Computed values

Crystal	Space group	Case	Functional	Formation energy [eV per atom]
BiSbSeTe2	C2/m	2D slab, 1 monolayer	PBEsol+D3(BJ)	-0.11
ordered K0.5Na0.5NbO3	R3	-	DFT-PBE	-2.54